Calculated properties

reaction TiI4* + Si* → TiI3* + SiI* on Si/Ti-terminated C54-TiSi2(131) (axes a < b < c) | r2SCAN+rVV10//rev-vdW-DF2 (remark: this method puts whole depositions too far uphill; the surface itself rearranges) | ΔEr (each adsorbed species calculated separately): 0.53 eV
Ruddlesden–Popper (RP) compound Ca3Ti2O7, cell and ions fully relaxed at 0 GPa, Cmc2₁, Ruddlesden-Popper prototype axes ordered a ≤ b | DFT-LDA (remark: not checked against measurements) | mean angle subtended at a shared anion by adjacent octahedral cations: 154.8 degrees | maximum angular distortion of the unit cell from 90°: 0.7 degrees
AlN, hydrogen in an interstitial position, S = 1/2 center, net charge 0, symmetry ~C3v | DD-PBE0 on HSE06 geometries (remark: this charge is never the stable one) | spin population summed over all Al atoms: 0.07 electrons | spin population summed over all H atoms: 0.54 electrons | spin population summed over all N atoms: 0.39 electrons
a-InGaZnO4 at a low density of 5.53 g/cm³, O atom (bonded to 2 In, 1 Ga and 1 Zn; to 1 In, 1 Ga and 1 Zn without the defect; 3.95 Å from the defect) at an O vacancy holding one H (charge -1; as H on metal; the missing O was bonded to 1 Ga and 2 Zn; nearest metals Ga at 1.8 Å, Zn at 2.1 Å, Zn at 2.6 Å, In at 2.9 Å and Ga at 3.1 Å) | LAK on r2SCAN geometries (remark: such values missed their lab check; a learned potential made the glass; the structure isn't a minimum in HSE06; it may ionize in a larger cell; metals trap two of the electrons, and in HSE06 such forms are almost never as stable as charge +1; includes a lasting rearrangement of the glass) | oxygen-17 quadrupolar coupling C_Q: 3.51 MHz
Si0.5Ge0.5(100)-(2×1), with one H on each dimer atom, etch step (*GeH)(*Si)2SiF + HF(g) → (*Si)2SiF2 + *GeH2 (HF breaking the Si-Ge dimer bond), at the Si that starts bonded to F at 1.62, Si at 2.35, Si at 2.36 and Ge at 2.46 Å, whose 2.46 Å bond breaks, 1.22 nm² cell | r2SCAN+rVV10 (remark: its k-points omit Γ, so the gap may be too wide; one random arrangement of the alloy) | energy of the highest occupied state of the initial slab, referenced to vacuum: -5.23 eV | lowest unoccupied orbital energy of the initial slab on the absolute vacuum scale: -3.62 eV
α-quartz SiO2, substitutional sulfur impurity at the oxygen site | DD-RSH-CAM (remark: the carriers may be the host's own) | q_min (lowest stable charge state): -2 e
interstitial H in the near-interface region of a pseudomorphic Al0.25Ga0.75N/GaN(0001) heterostructure, 2.5 Å into the Al0.25Ga0.75N from interface 1, the Ga face, (0001), of GaN against Al0.25Ga0.75N, bonded to 1 Ga + 1 N at charge +1, bonded to 1 Al + 2 Ga at charge -1, Fermi level at the VBM of GaN, against H2 molecules | HISS (remark: one site in one model; not checked against measurements) | formation energy, charge state 0: 3.11 eV | formation energy, charge state -1: 5.46 eV
polar orthorhombic Hf0.5Zr0.5O2 (space group Pca2_1) with 6.25% of the cations replaced by Ga and 6.25% by Ta, zero pressure, single Hf14Zr14Ga2Ta2O64 SQS realization, lowest switching path found with all atoms free to move independently, 32 f.u. | r2SCAN+rVV10 (remark: not checked against measurements) | barrier height for polarization switching: 29.2 meV per formula unit
two-atom system of uncharged Ni and Sr in free space, lowest electronic state found, unrestricted calculation | scalar-relativistic r2SCAN | net number of unpaired electrons at 0.25 Å: 0.00 | net number of unpaired electrons at 0.3 Å: 2 | net number of unpaired electrons at 0.35 Å: 2 | net number of unpaired electrons at 0.4 Å: 2 | net number of unpaired electrons at 0.45 Å: 2 | net number of unpaired electrons at 0.5 Å: 2
RhSi [Pnma], bound H–vacancy pair, with the vacancy on the Si site, | r2SCAN+rVV10 on rescaled r2SCAN geometries (remark: not checked against measurements) | log10 of the vacancy concentration per host atom required to trap 50% of the H at 100 °C: -16.4 | log10 of the vacancy concentration per host atom required to trap 50% of the H at 400 °C: -9.2 | log10 of the vacancy concentration per host atom required to trap 50% of the H at 800 °C: -5.7
amorphous oxide of Ga and Zn in the atomic ratio 1:2, O atom (bonded to 1 Ga and 3 Zn; 3.19 Å from the defect) at interstitial H (charge +1; as a hydroxyl; nearest metals Zn at 2.5 Å, Zn at 2.7 Å, Zn at 2.8 Å, Ga at 2.8 Å and Ga at 3.1 Å) | HSE06 on r2SCAN geometries (remark: such values missed their lab check; a learned potential made the glass; includes a lasting rearrangement of the glass; the sign means little, as η is near 1) | oxygen-17 quadrupolar coupling C_Q: -2.35 MHz
pre-reactive complex of the abstraction TaCl5 + CH3 → TaCl4 + CH3Cl in the gas phase, multiplicity: doublet | r2SCAN-D4//ωB97X-D3(BJ) (remark: not checked against measurements; strong spin-orbit coupling is left out) | ΔH(298 K) relative to separated reactants: -20.3 kJ/mol
adsorbed SiO on the Si-terminated (011) facet of PtSi (axes chosen so that b < a < c) | rev-vdW-DF2 (remark: this method missed its lab check on binding energies) | ΔG_ads (harmonic approximation, 200 °C, 10 Pa): -1.38 eV | ΔG_ads (harmonic approximation, 300 °C, 10 Pa): -1.13 eV | ΔG_ads (harmonic approximation, 400 °C, 10 Pa): -0.88 eV
180° domain wall on (010) in ferroelectric orthorhombic Pca2_1 Hf0.5Zr0.5O2 with Al substituted for Hf at the wall, Pbca-type DW (tetragonal-mode reversal, no polar-layer shift), alternating (001) cation planes, charge state -1, defect site (0, 0, 0) of the nonpolar parent, 53 Å² of DW per defect, DW migration with O crossing the cation plane | PBEsol on r2SCAN+rVV10 geometries (remark: not checked against measurements; uncorrected for its images' field, which can attract the wall) | energy barrier for the DW to step through the point defect, easy direction of motion: 0.588 eV | ΔE‡ of the domain-wall step through the defect, harder direction: 0.780 eV | overall energy barrier for the domain wall to pass the defect, easier direction: 0.931 eV | overall activation energy for the domain wall to cross the defect, harder direction: 0.943 eV
AlH(N(CH3)3)* → AlH* + N(CH3)3* on Al/Co-terminated CoAl(110) | optB88-vdW//rev-vdW-DF2 (remark: this method puts whole depositions too far uphill) | ΔEr (each adsorbed species calculated separately): 0.42 eV
P42/nmc-phase ZrO2 with 12.5% Ge on the cation sublattice, dopants filling neighbouring cation planes one by one, the planes normal to the c axis of the polar phase, variable-cell relaxation to zero stress, Zr28Ge4O64 supercell | r2SCAN meta-GGA (remark: not checked against measurements) | shortest axis of the pseudocubic unit cell: 5.046 Å | median of the three pseudocubic lattice parameters: 5.070 Å | longest edge of the pseudocubic cell: 5.244 Å
the reaction Mo(C6H6)2* → Mo(cyclo[CCHCHCHCHCH])(C6H6)* + H* on Mo(110) precovered with 1.1 C6H6 per nm², 1.75 nm² cell | r2SCAN+rVV10//rev-vdW-DF2 (remark: the same calculation in rev-vdW-DF2 missed its lab check on clean surfaces' barriers) | forward activation barrier from the adsorbed reactant: 0.76 eV | ETS(covered) − ETS(clean), both relative to the gas phase: 0.35 eV
gaseous Nb(NtBu)F2, name: (tert-butylimido)difluoroniobium | r2SCAN-D4//ωB97X-D3(BJ) (remark: not checked against measurements) | vertical IP: 7.97 eV | adiabatic ionization energy: 7.53 eV | vertical first electron affinity: 0.94 eV | adiabatic electron affinity: 1.05 eV | VDE of the anion: 1.08 eV
amorphous HfO2 with 6.7 OH per nm², reaction Hthd → thd* + H* (by O-H scission; Hthd = 2,2,6,6-tetramethyl-3,5-heptanedione (enol)), 2.39 nm² cell, gas at 10 Pa | transition-state theory on rev-vdW-DF2//r2SCAN+rVV10 (remark: this method missed its lab check on sticking probabilities; a lower path may exist; an unconfirmed saddle; one patch of a glass that a learned potential made; other bonds change too; the product can fall back, so it assumes a further step that takes 1 s; with estimated vibrations) | log10 of the net rate per site in s⁻¹ at 150 °C, ignoring competing reactions: 0.6 | log10 of the net rate per site in s⁻¹ at 250 °C, ignoring competing reactions: -1.8 | log10 of the net rate per site in s⁻¹ at 350 °C, ignoring competing reactions: -3.9 | log10 of the net rate per site in s⁻¹ at 450 °C, ignoring competing reactions: -5.4
Ti_Pt in free-standing monolayer 1T-PtSe2 | rev-vdW-DF2 (remark: such values missed their lab check) | trap level Et − Ev (+/0): -0.17 eV | trap depth Ec − Et (+/0): 1.48 eV | (+1/0) charge transition level relative to the vacuum level: -6.03 eV | trap level Et − Ev (0/−): 1.55 eV | trap depth Ec − Et (0/−): -0.24 eV | (0/-1) charge transition level relative to the vacuum level: -4.32 eV
gaseous BCl3(AsH3)⁺, doublet, in loosely held pieces, cation of: (arsine)trichloroboron | ωB97X-D3(BJ) (remark: DFT may falsely share the charge between the ion's pieces) | ZPVE: 0.869 eV | lowest harmonic frequency: 31 cm^-1 | ω_max (harmonic): 2405 cm^-1
gas-phase formation of Hf(NH2NH)F3 and HF from HfF4 and N2H4 by protonolysis | PBE0-D3(BJ)//ωB97X-D3(BJ) (remark: the same calculation in ωB97M-V missed its lab check on transition metals' reaction enthalpies) | heat of reaction ΔH at 298 K: 57.4 kJ/mol
amorphous WO3 with 4.1 × 10¹⁴ OH/cm² (model of W native oxide), reaction O-H* + MoO2Br2 → O-MoO2Br* + HBr, 1.46 nm² slab cell, gas phase at 10 Pa | transition-state theory on optB88-vdW//r2SCAN+rVV10 (remark: r2SCAN+rVV10 missed its lab check on sticking probabilities; one patch of a glass that a learned potential made) | log10 of the net rate per site in s⁻¹ at 150 °C, ignoring competing reactions: 0.7 | log10 of the net rate per site in s⁻¹ at 250 °C, ignoring competing reactions: 0.3 | log10 of the net rate per site in s⁻¹ at 350 °C, ignoring competing reactions: 0.1 | log10 of the net rate per site in s⁻¹ at 450 °C, ignoring competing reactions: -0.1
gaseous WEt6 | PBE0-D3(BJ) | minimum W-C distance from the central atom to a ligand: 2.152 Å | longest W-C bond length, centre to ligand: 2.204 Å | partial charge on the central W from IAO population analysis: 1.37 e | QTAIM atomic charge q(W) at the central atom: 2.08 e
unsupported (001) nanosheet comprising 6 cationic layers of orthorhombic Pca21-Hf0.5Zr0.5O2, polar axis c, Hf and Zr in alternate planes, 1×2 cell, with 2 × (OH⁻ added on the positive face and H⁺ added on the negative face), doped with 1 La for Hf and 1 interstitial H per 53 Å² cell, dopants in the middle layers | r2SCAN+rVV10 (remark: not checked against measurements; includes a lasting rearrangement of the host; sensitive to the arrangement of H; the k-mesh can miss a band edge) | ionization potential of the positively poled surface: 6.84 eV | VBM depth below the vacuum level of the negative polar face: 6.87 eV | electron affinity χ of the positively poled surface: 2.82 eV | electron affinity (EA) on the face with negative polarisation charge: 2.86 eV | computed band gap (counting any surface states): 4.02 eV
GaP, substitutional tin impurity at the phosphorus site, charge -1, defect conc. 1E20 cm-3, w/o free-carrier scattering | PBEsol (partly with r2SCAN force constants) + T-matrix and Boltzmann transport (remark: the same calculation in r2SCAN missed its lab check on dopants that give free carriers; the defect's scattering is probably a little low) | average inverse relaxation time for phonon-defect scattering at 0.5 THz (force-constant change ΔK only): 0.0057 ns⁻¹ | average inverse relaxation time for phonon-defect scattering at 1 THz (force-constant change ΔK only): 0.11 ns⁻¹ | average inverse relaxation time for phonon-defect scattering at 1.5 THz (force-constant change ΔK only): 0.85 ns⁻¹ | average inverse relaxation time for phonon-defect scattering at 2 THz (force-constant change ΔK only): 7.9 ns⁻¹ | average inverse relaxation time for phonon-defect scattering at 3 THz (force-constant change ΔK only): 57 ns⁻¹
InP [F-43m], under (111)[11-2] shear, all other stress components relaxed | RPBE | true (Cauchy) shear stress when sheared by 42%: 4.33 GPa | true (Cauchy) shear stress when sheared by 45.5%: 4.22 GPa
TaN [Fm-3m], random substitution of nitrogen by carbon, N-site fraction 6%, overall site fraction 2.9/100 | LDA on PBEsol geometries (remark: the perfect host distorts too) | g(EF), electronic density of states per atom at the Fermi level: 0.28 states/(eV atom)
amorphous In-Zn oxide (In:Zn = 2:1), In atom (neighbours O at 2.06, 2.15, 2.17, 2.37 and 2.44 Å; H at 1.81 Å; nearest metal Zn at 3.13 Å; 1.81 Å from the defect) at an O vacancy holding two H (charge 0; as two H on metals; the missing O was bonded to 4 In; nearest metals In at 2.1 Å, In at 2.2 Å, In at 2.7 Å, In at 3.0 Å and In at 3.5 Å) | r2SCAN ΔSCF (remark: not checked against measurements; a learned potential made the glass; the structure isn't a minimum in HSE06) | In 3d chemical shift in binding energy, referenced to the average of all In sites in the defect-free film: -0.42 eV
clean MgO(100) with adsorbed SiH2Cl2, undissociated, 0.71 molecules/nm² | HSE06-D3//r2SCAN+rVV10 (remark: not checked against measurements; a bond of the surface opens) | adsorption energy, defined as E(adsorbate/surface) − E(surface) − E(free adsorbate): -1.78 eV
the gas-phase reaction AlH2Cl → AlH + HCl | rev-vdW-DF2//PBE0-D3(BJ) (remark: the same calculation in ωB97M-V missed its lab check on main-group barriers; the saddle lies below the separated products) | enthalpy of activation at 298 K for a single step: 254.9 kJ/mol
gaseous WO(NH2), name: amidooxotungsten | r2SCAN-D4//ωB97X-D3(BJ) (remark: not checked against measurements) | vertical IP: 8.24 eV | vertical first electron affinity: 0.94 eV